Simulation summary

According to PBEsol, a neutral Ba-site vacancy ($\mathrm{V_{Ba}}$) (next to 8 Au and 4 Si) in Au$_3$Ba$_2$Si (Pmm2) (24-atom cell) has a DOS within ~0.4 eV of E$_F$ of 0.539 states/eV per atom.